At the hybrid DFT (HSE06) level, Cl replacing O (next to 5 Li and 1 Ru) in Li3 O4 Ru1 [P2/c] (1 of 16 replaced) shows a lattice parameter along the a axis of 5.205 Å, a unit cell dimension b of 5.959 Å, a c of 5.159 Å, an average of the 6 shortest interatomic distances from the doping site of 2.319 Å and an atomic volume change ΔΩ/Ω_0 of 5.795 %.